HSE06 hybrid DFT run on monoclinic hafnium dioxide, N–Zr defect pair (N_O–Zr_Hf), charge +2, spin 1/2, on the O site with 3 Hf at a mean 2.08 Å, about C1 symmetry, nucleus: Hf with 6 O at 2.05 to 2.23 Å and 1 N at 2.24 Å, 2.24 Å from the atom with the most spin (remark: the isotropic part lacks core polarization) finished: hafnium-177 hyperfine interaction tensor eigenvalue closest to zero = -13.8 MHz, ¹⁷⁷Hf A-tensor eigenvalue of intermediate magnitude = -14.5 MHz, ¹⁷⁷Hf HFC principal value Aii (greatest in magnitude) = -16.5 MHz